crystal  symmetry  method  high-frequency edge of the phonon DOS [cm^-1]  maximum longitudinal phonon frequency at the Gamma point [cm^-1]  average phonon wavenumber [cm^-1]  Debye temperature from the mean phonon frequency [K]  largest gap in the phonon spectrum [cm^-1]  zero-point energy [meV atom⁻¹]
La2Cr3O12  Fddd  r2SCAN  1029  1029  393  753  339  73.0